| formula | system | functional | remark | log10 of the equilibrium fractional coverage by the intact molecule, ignoring reactions (250 °C) |
|---|---|---|---|---|
| amorphous SiO2 with 4.1 OH/nm² | trimethylaluminium adsorbed on a full inhibitor layer of bis(dimethylamino)dimethylsilane (bound by SiMe2(NMe2)2 + H* → SiC4H12N* + C2H7N; 2.1 per nm²), 1.45 nm² supercell, gas pressure 10 Pa | transition-state theory on rev-vdW-DF2//r2SCAN+rVV10 | not checked against measurements; one patch of a glass that a learned potential made; the slab has a lower form; with estimated vibrations | -4.0 |
| amorphous Si3N4, surface groups: 4.3 NH2/nm² + 4.3 NH/nm² | (cyclopentadienyl)tris(dimethylamido)hafnium adsorbed on a full inhibitor layer of butyltrihydroxysilane (bound by Si(nBu)(OH)3 + NH2* → SiC4H11O3* + NH3; 3.4 per nm²), less one molecule per cell,, 1.16 nm² supercell, gas pressure 10 Pa | transition-state theory on rev-vdW-DF2//r2SCAN+rVV10 | not checked against measurements; one patch of a glass that a learned potential made; the reference layer relaxed to a lower form; the slab has a lower form; with estimated vibrations | -5.3 |